r²SCAN predicts that CsCl-type SmCd in Pm-3m has a CIELAB lightness L* of 76, a CIELAB a* of -1, a yellowness (b*) of 4 and a CIE 1976 a,b chroma of 4.